Computed values

Within transition-state theory on HSE06-D3(BJ)//r²SCAN+rVV10, the reaction O-H* + SiHCl3 → O-SiCl3* + H2 on amorphous Al2O3 with 7.2 OH/nm² (1.11 nm² cell, gas at 10 Pa) (remark: r2SCAN+rVV10 missed its lab check on sticking probabilities; a higher saddle may lie on the way; includes a surface proton's move; one patch of a glass that a learned potential made; other bonds change too; the slab has a lower form) is found to have a log10 of the surface reaction rate constant relative to the adsorbed state, k in s⁻¹, T = 250 °C of 5.8. AlCl3 adsorbed on a full inhibitor layer of aniline (bound by aniline → C6H6N* + ½ H2; 2.6 per nm²) on clean Mo(110) (1.54 nm² cell) was studied in transition-state theory on optB88-vdW//r²SCAN+rVV10 (remark: not checked against measurements; with estimated vibrations), where its activation energy for molecular desorption from the Arrhenius equation at 250 °C equals 1.68 eV, its log10 of the rate constant for non-dissociative desorption in s⁻¹ at 150 °C equals -3.1, its log10 of the rate constant for non-dissociative desorption in s⁻¹ at 250 °C equals 0.7 and its log10 of the rate constant for non-dissociative desorption in s⁻¹ at 350 °C equals 3.3. Within transition-state theory on r²SCAN+rVV10, (cyclopentadienyl)tris(dimethylamido)hafnium adsorbed on a full inhibitor layer of butyltrihydroxysilane (bound by Si(nBu)(OH)3 → SiC4H11O3* + ½ H2; 5.4 per nm²), less one molecule per cell, on clean Cu(111) (1.48 nm² cell, gas at 10 Pa) (remark: not checked against measurements; the reference layer relaxed to a lower form; with estimated vibrations) is found to have a log10(θ) at adsorption-desorption equilibrium for the intact molecule, 250 °C, reactions ignored of -10.5. Within r²SCAN+rVV10, the reaction C3H9OSi* + H* → C3H10OSi at a full inhibitor layer of (dimethylamino)trimethylsilane (bound by SiMe3(NMe2) + H* → SiC3H9* + C2H7N; 2.8 per nm²) on hydroxyl-covered wurtzite ZnO(0001) (bridging OH coverage 5.6 nm⁻²) (1.44 nm² cell) (remark: this method missed its lab check on layers' densities and losses; the polar slab has an unscreened field; the saddle may be that of another motion) is found to have a ΔE‡ of 1.57 eV. Within transition-state theory on HSE06-D3(BJ)//r²SCAN+rVV10, the reaction [C2H5O]* + Hf(NEtMe)4 → NEtMe* + [C2H5O]Hf(NEtMe)3 (Hf(NEtMe)4 = tetrakis(ethylmethylamido)hafnium) at a full inhibitor layer of ethanol (bound by EtOH + OH* → C2H5O* + H2O; 5.9 per nm²), less one molecule per cell, on amorphous HfO2 with 6.7 OH/nm² (1.19 nm² cell, gas at 10 Pa) (remark: not checked against measurements; crowded by its periodic images; from a constrained structure, not a true saddle; one patch of a glass that a learned potential made; the separated products may be too high; with estimated vibrations) is found to have a log10 of the site-normalized net reaction rate in s⁻¹ at 150 °C, with competing channels neglected of -19.0, a log10 of the site-normalized net reaction rate in s⁻¹ at 250 °C, with competing channels neglected of -16.3 and a log10 of the site-normalized net reaction rate in s⁻¹ at 350 °C, with competing channels neglected of -14.4. Within transition-state theory on optB88-vdW//r²SCAN+rVV10, the reaction Ru(PhEt)(Et-chd) → Ru(PhEt)* + Et-chd (Ru(PhEt)(Et-chd) = (1-ethyl-1,4-cyclohexadiene)(ethylbenzene)ruthenium) on Si(100)-(2×1) with Cl-Si-Si-Cl surface dimers (one Cl per dimer atom) (1.18 nm² cell, gas at 10 Pa) (remark: not checked against measurements) is found to have an Ea,des of the gaseous product at 250 °C (Arrhenius) of 0.60 eV and a log10 of the rate coefficient for desorption of the gaseous product in s⁻¹ at 250 °C of 10.7. Within r²SCAN+rVV10, tetrakis(dimethylamido)zirconium adsorbed on a full inhibitor layer of butanethiol (bound by BuSH → C4H9S* + ½ H2; 6.1 per nm²) on clean W(110) (1.48 nm² cell) is found to have a closest H···C contact, H of the molecule to C of an inhibitor of 2.73 Å, a precursor Zr height above the top non-hydrogen atom of the undisturbed layer of 4.3 Å and a q_Bader of the adsorbed molecule of 0.01 e. The reaction Hf(MeCp)2Me(OMe) → Hf(MeCp)2(OMe)* + Me* (Hf(MeCp)2Me(OMe) = methoxo(methyl)bis(methylcyclopentadienyl)hafnium) on bare C54-TiSi2(001) (1.57 nm² cell) was studied in r²SCAN+rVV10 (remark: not checked against measurements; other bonds change too; the slab has a lower form), where its reaction energy before product desorption, relative to the separated reactants equals -2.63 eV. Within transition-state theory on r²SCAN+rVV10, H2 adsorbed on disordered RuO2 layer on Ru(0001), with 3.8 OH per nm² (a model of ruthenium's native oxide), carrying the product of O-H* + MoOF4 → O-MoOF3* + HF (1.57 nm² cell, gas at 10 Pa) (remark: not checked against measurements; one patch of a glass that a learned potential made) is found to have a log10(θ) at adsorption-desorption equilibrium for the intact molecule, 250 °C, reactions ignored of -7.2. Within transition-state theory on r²SCAN+rVV10, the reaction SiMe2(nOct)(NMe2) → C12H28NSi* + H* (by C-H scission, with the H going to the surface's N; SiMe2(nOct)(NMe2) = (dimethylamino)dimethyl(octyl)silane) on bare TiN(100) (1.78 nm² cell, gas at 10 Pa) (remark: this method missed its lab check on sticking probabilities; crowded by its periodic images; the product can fall back, so it assumes a further step that takes 1 s; with estimated vibrations) is found to have a log10 of the site-normalized net reaction rate in s⁻¹ at 150 °C, with competing channels neglected of -10.6, a log10 of the site-normalized net reaction rate in s⁻¹ at 250 °C, with competing channels neglected of -8.5, a log10 of the site-normalized net reaction rate in s⁻¹ at 350 °C, with competing channels neglected of -9.4 and a log10 of the site-normalized net reaction rate in s⁻¹ at 450 °C, with competing channels neglected of -10.3. Tris(acetylacetonato)rhodium adsorbed on clean Ru(0001) (1.57 nm² cell, gas at 10 Pa) was studied in transition-state theory on r²SCAN+rVV10 (remark: crowded by its periodic images; the adsorbed molecule has a nearly broken bond), where its log10(θ) at adsorption-desorption equilibrium for the intact molecule, 250 °C, reactions ignored equals 0.0. Within r²SCAN+rVV10, the reaction MoCl5 → MoCl4* + Cl* at a full inhibitor layer of aniline (bound by aniline + OH* → C6H6N* + H2O; 3.3 per nm²) on hydroxylated hexagonal La2O3(0001) slab with a surface OH concentration of 10.0 nm⁻² (1.20 nm² cell) (remark: not checked against measurements; a higher saddle may lie on the way; an unconfirmed saddle; other bonds change too; the adsorbed precursor is ionized, so this holds only at about one per cell; the inhibitors move aside, over an unknown barrier; the slab has a lower form; the surface has many forms, and lower ones may exist) is found to have an activation barrier from the adsorbed state of 0.62 eV.